First-principles data

Formula & Space group & System & Functional & net spin moment [μB/atom] \\
\hline
CrIr$_3$ & P6$_3$/mmc, #194 & ε_[0001] = +2.25%, uniaxial & LDA & 0.00 \\